r2SCAN+rVV10 predicts that vacancy-compensated K-doped Pca2₁ ZrO2, K on 6.25% of cation sites and vacancies on 4.69% of O sites (zero stress, one Zr30K2O61 special quasirandom structure (SQS)) (remark: a more distorted form of the stress-free polar phase is lower) has a mean bond length around K of 2.605 Å.